NaIn(OH)4 (P1, No. 1); r2SCAN (remark: without LO-TO splitting); highest optical phonon frequency at Γ: 3732 cm^-1
CsNa2CuO2 (Pnnm, No. 58); r2SCAN; formation enthalpy: -1.21 eV/atom
Bi2CdS4 (C2/m); r2SCAN+D4; electron DOS mass: 0.572 m_e; electron effective mass in the lightest direction: 0.188 m_e; m*_e along the heaviest axis: 0.916 m_e; energy separation to the next conduction band at the CBM: 0.33 eV; DOS effective mass m_d* for holes: 2.684 m_e; hole effective mass in the lightest direction: 0.56 m_e
AgIn2Te3I (Cm); HSE06; calculated direct band gap: 1.34 eV
YThPb6 (Fm-3m); r2SCAN; highest zone-centre vibrational wavenumber excluding the longitudinal-optical (LO) shift: 112 cm^-1; wavenumber of the softest optical phonon: 42 cm^-1; vibrational frequency of yttrium moving in phase with its own copies: 94 cm^-1
WOCl2 (tungsten oxydichloride) (C2/m, No. 12); r2SCAN+rVV10; magnetic moment: 0.00 Bohr magnetons per atom
GaVO4 (gallium vanadate) (I-4, No. 82); r2SCAN; magnetic moment: 0.00 Bohr magnetons per atom
CdSiSe2S (C2/m); r2SCAN with independent particles and HSE06's gap; electronic contribution to the relative permittivity at the independent-particle level: 5.44; ν_d: 14.0; difference in optical absorption threshold between polarizations: 0.27 eV; maximum theoretical power conversion efficiency (PCE) of a solar absorber layer 500 nm thick: 1.1 %; α at λ = 589 nm: 0.00 per μm
Sr2Pt4As3 (I-4m2, No. 119); r2SCAN, for the best-conducting or the mean polarisation; E_pl of the lowest plasmon mode (best-conducting or average polarization): 14.36 eV
PtTeI (P42/mmc); r2SCAN+rVV10; cell volume per atom: 29.4 Å³ per atom
SrMgPd (P4/nmm, No. 129); r2SCAN; cell volume per atom: 25.7 Å³ per atom
CaPt (Cmcm, No. 63); r2SCAN; cell volume per atom: 22.8 Å³ per atom
Sr2AlVO6 (Fm-3m, No. 225); HSE06; calculated direct band gap: 2.68 eV
GeBrF (P212121, No. 19); HSE06; calculated energy gap: 4.30 eV
BaPbMo2O8 (I-4, No. 82); DD-r2SCANH with spin-orbit coupling; calculated energy gap: 5.12 eV
YBiSb2O8 (C2, No. 5); r2SCAN (remark: without LO-TO splitting); highest optical phonon frequency at Γ: 709 cm^-1
Th2Zr3Si4 (P21/c); r2SCAN; cell volume per atom: 21.1 Å³ per atom
SmTcPO (P4/nmm); r2SCAN (remark: 4f moments left out); magnetic moment: 0.00 Bohr magnetons per atom
Mg9Se8I2 (P-4m2, No. 115); r2SCAN+rVV10; total (electronic + ionic) dielectric constant: 6.3
NaBeH3 (C2/m, No. 12); HSE06; magnetic moment: 0.00 Bohr magnetons per atom
NaAgBi2S4 (C2/m, No. 12); r2SCAN; formation enthalpy: -0.59 eV/atom
Na5LiO2Se (P4/mmm, No. 123); HSE06; calculated direct band gap: 2.36 eV
Cu2HgI4 (copper(I) tetraiodomercurate(II)) (P-42m, No. 111); r2SCAN; CBM effective mass: 0.27 m_e
AgC4N3 (silver tricyanomethanide) (Ima2, No. 46); r2SCAN+D4; total (electronic + ionic) dielectric constant: 5.8